Computed values

Compound	Symmetry	Case	Theory	Lattice parameter along the a axis [Å]	Lattice constant c [Å]	Density ρ [g/cc]	Average nearest-neighbour interatomic distance [Å]	Smallest first-neighbour distance of silver [Å]	First-shell Ag bond distance (max.) [Å]
AgAu₂Zn	P4/mmm	pressurized to 12 GPa	r²SCAN	2.936	7.104	15.38	2.685	2.834	2.936